First-principles data

* Ga/Gd co-doped rocksalt AlN with 16.7% Ga and 16.7% Gd on the cation sites, unstressed, disorder represented by a single Al₃₂Ga₈Gd₈N₄₈ quasirandom cell: DFT-LDA (remark: the same calculation in r2SCAN+rVV10 missed its lab check) energy relative to the wurtzite phase 355.6 meV per formula unit
* Li-Al codoped zincblende ZnO with 25% and 25% of the cations replaced, respectively, unstressed, disorder represented by a single Zn₂₄Li₁₂Al₁₂O₄₈ quasirandom cell: DFT-LDA (remark: not checked against measurements) energy relative to the wurtzite phase 7.7 meV per formula unit
* rock salt-type ZnO:Mn (33.3% of cations), unstressed, disorder represented by a single Zn₃₂Mn₁₆O₄₈ quasirandom cell: DFT (r2SCAN) (remark: the same calculation in r2SCAN+rVV10 missed its lab check; an electronic state is unsure; a structure has almost no gap, so the k-mesh may be too coarse) energy relative to the wurtzite phase 132.9 meV per formula unit
* Mg-W codoped zincblende AlN with 12.5% and 4.17% of the cations replaced, respectively, unstressed, disorder represented by a single Al₄₀Mg₆W₂N₄₈ quasirandom cell: HSE06 on r2SCAN+rVV10 geometries (remark: not checked against measurements) energy relative to the wurtzite phase 56.5 meV per formula unit
* planar-constrained hexagonal h-AlN with 8.33% of the cations replaced by B and 8.33% by Y, unstressed, disorder represented by a single Al₄₀B₄Y₄N₄₈ quasirandom cell: DFT (PBEsol) (remark: not checked against measurements) energy relative to the wurtzite phase 234.5 meV per formula unit
* planar-constrained hexagonal h-ZnO with 4.17% of the cations replaced by Li and 4.17% by Al, unstressed, disorder represented by a single Zn₄₄Li₂Al₂O₄₈ quasirandom cell: r2SCAN+rVV10 (remark: not checked against measurements) energy relative to the wurtzite phase 96.3 meV per formula unit
* zinc blende Zn0.67Mg0.33O with Se on 8.33% of the anion sites, stress-free, one quasi-random Zn32Mg16O44Se4 cell: DFT-LDA (remark: not checked against measurements) energy relative to the wurtzite phase 21.9 meV per formula unit
* (Si, C)-codoped Al₀.₆₇Sc₀.₃₃N in the layered hexagonal structure (buckling fixed at zero, 8.33% cation and 8.33% anion substitution, respectively), unstressed, disorder represented by a single Al₂₈Sc₁₆Si₄C₄N₄₄ quasirandom cell: DFT (r2SCAN) (remark: not checked against measurements) energy relative to the wurtzite phase 150.7 meV per formula unit
* Zn/Ti co-doped rocksalt Al₀.₆₇Sc₀.₃₃N with 2.08% Zn and 2.08% Ti on the cation sites, unstressed, disorder represented by a single Al₃₀Sc₁₆TiZnN₄₈ quasirandom cell: DFT (PBEsol) (remark: the same calculation in r2SCAN+rVV10 missed its lab check) energy relative to the wurtzite phase 28.3 meV per formula unit
* planar-constrained hexagonal h-AlN with 8.33% of the cations replaced by Be and 8.33% by Ge, unstressed, disorder represented by a single Al₄₀Be₄Ge₄N₄₈ quasirandom cell: DFT-LDA (remark: not checked against measurements) energy relative to the wurtzite phase 224.6 meV per formula unit
* Li-Y codoped zincblende ZnO with 8.33% and 8.33% of the cations replaced, respectively, unstressed, disorder represented by a single Zn₄₀Li₄Y₄O₄₈ quasirandom cell: DFT (r2SCAN) (remark: not checked against measurements) energy relative to the wurtzite phase 18.1 meV per formula unit
* Ca/Nb co-doped rocksalt GaN with 25% Ca and 12.5% Nb on the cation sites, unstressed, disorder represented by a single Ga₃₀Ca₁₂Nb₆N₄₈ quasirandom cell: DFT-LDA (remark: the same calculation in r2SCAN+rVV10 missed its lab check) energy relative to the wurtzite phase 245.8 meV per formula unit
* planar-constrained hexagonal h-GaN with 8.33% of the cations replaced by Li and 16.7% by Ti, unstressed, disorder represented by a single Ga₃₆Ti₈Li₄N₄₈ quasirandom cell: HSE06 on r2SCAN+rVV10 geometries (remark: not checked against measurements) energy relative to the wurtzite phase 294.6 meV per formula unit
* zinc blende BeO, under no external stress: RPA@r2SCAN on r2SCAN+rVV10 geometries (remark: not checked against measurements) energy relative to the wurtzite phase 14.4 meV per formula unit
* rock salt-type ZnO:Ca (16.7% of cations), unstressed, disorder represented by a single Zn₄₀Ca₈O₄₈ quasirandom cell: DFT (PBEsol) (remark: the same calculation in r2SCAN+rVV10 missed its lab check) energy relative to the wurtzite phase 143.2 meV per formula unit
* zinc blende polymorph of GaN with an anion-site As fraction of 4.17%, fully relaxed Ga₄₈N₄₆As₂ supercell: r2SCAN+rVV10 (remark: not checked against measurements) energy relative to the wurtzite phase 14.2 meV per formula unit
* zinc blende AlN with C on 2.08% of the anion sites and O on 2.08% of the anion sites, stress-free, Al48CN46O cell: DFT (PBEsol) (remark: not checked against measurements) energy relative to the wurtzite phase 45.7 meV per formula unit
* zinc blende polymorph of GaN with an anion-site P fraction of 2.08%, fully relaxed Ga₄₈PN₄₇ supercell: HSE06 on r2SCAN+rVV10 geometries (remark: not checked against measurements) energy relative to the wurtzite phase 16.2 meV per formula unit
* sphalerite-type Zn₀.₆₇Mg₀.₃₃O with In occupying 8.33% of the cation sublattice and compensating vacancies occupying 4.17% of it, unstressed, disorder represented by a single Zn₂₆Mg₁₆In₄O₄₈ quasirandom cell: DFT (PBEsol) (remark: not checked against measurements) energy relative to the wurtzite phase 41.9 meV per formula unit
* zinc blende GaN with Be on 25% of the cation sites and Zr on 25% of the cation sites, stress-free, one quasi-random Ga24Be12Zr12N48 cell: DFT-LDA (remark: not checked against measurements) energy relative to the wurtzite phase 81.3 meV per formula unit
* zinc blende polymorph of AlN with an anion-site P fraction of 8.33%, fully relaxed Al₄₈P₄N₄₄ supercell: DFT (r2SCAN) (remark: not checked against measurements) energy relative to the wurtzite phase 45.3 meV per formula unit
* Mg-Zr codoped zincblende Al₀.₇₅Sc₀.₂₅N with 2.08% and 2.08% of the cations replaced, respectively, unstressed, disorder represented by a single Al₃₄Sc₁₂ZrMgN₄₈ quasirandom cell: DFT (r2SCAN) (remark: not checked against measurements) energy relative to the wurtzite phase 110.3 meV per formula unit
* In-Gd codoped zincblende AlN with 12.5% and 12.5% of the cations replaced, respectively, unstressed, disorder represented by a single Al₃₆In₆Gd₆N₄₈ quasirandom cell: DFT-LDA (remark: not checked against measurements) energy relative to the wurtzite phase 49.7 meV per formula unit
* Na/In co-doped rocksalt ZnO with 16.7% Na and 16.7% In on the cation sites, unstressed, disorder represented by a single Zn₃₂Na₈In₈O₄₈ quasirandom cell: DFT (PBEsol) (remark: the same calculation in r2SCAN+rVV10 missed its lab check) energy relative to the wurtzite phase 21.9 meV per formula unit
* Ge-doped rocksalt ZnO with Ge on 4.17% of cation sites and charge-compensating cation vacancies on 4.17%, unstressed, disorder represented by a single Zn₄₄Ge₂O₄₈ quasirandom cell: DFT (PBEsol) (remark: the same calculation in r2SCAN+rVV10 missed its lab check) energy relative to the wurtzite phase 153.8 meV per formula unit
* planar-constrained hexagonal h-ZnO with 4.17% of the cations replaced by Li and 4.17% by Y, unstressed, disorder represented by a single Zn₄₄Li₂Y₂O₄₈ quasirandom cell: DFT-LDA (remark: not checked against measurements) energy relative to the wurtzite phase 99.7 meV per formula unit
* sphalerite-type ZnO with Zr occupying 2.08% of the cation sublattice and compensating vacancies occupying 2.08% of it, unstressed, disorder represented by a single Zn₄₆ZrO₄₈ quasirandom cell: DFT (PBEsol) (remark: not checked against measurements) energy relative to the wurtzite phase 19.3 meV per formula unit
* Be/Si co-doped rocksalt AlN with 16.7% Be and 16.7% Si on the cation sites, unstressed, disorder represented by a single Al₃₂Be₈Si₈N₄₈ quasirandom cell: r2SCAN+rVV10 (remark: this method missed its lab check) energy relative to the wurtzite phase 464.7 meV per formula unit
* zinc blende polymorph of Al₀.₆₇Sc₀.₃₃N with an anion-site P fraction of 2.08%, unstressed, disorder represented by a single Al₃₂Sc₁₆PN₄₇ quasirandom cell: DFT (r2SCAN) (remark: not checked against measurements) energy relative to the wurtzite phase 103.0 meV per formula unit
* Mg/Zr co-doped rocksalt AlN with 12.5% Mg and 12.5% Zr on the cation sites, unstressed, disorder represented by a single Al₃₆Mg₆Zr₆N₄₈ quasirandom cell: HSE06 on r2SCAN+rVV10 geometries (remark: the same calculation in r2SCAN+rVV10 missed its lab check) energy relative to the wurtzite phase 152.9 meV per formula unit
* zinc blende GaN with Li on 4.17% of the cation sites and Nb on 4.17% of the cation sites, stress-free, one quasi-random Ga44Li2Nb2N48 cell: HSE06 on r2SCAN+rVV10 geometries (remark: not checked against measurements) energy relative to the wurtzite phase 51.6 meV per formula unit
* Sr-Ge codoped zincblende GaN with 8.33% and 8.33% of the cations replaced, respectively, unstressed, disorder represented by a single Ga₄₀Sr₄Ge₄N₄₈ quasirandom cell: DFT (PBEsol) (remark: not checked against measurements) energy relative to the wurtzite phase 2.6 meV per formula unit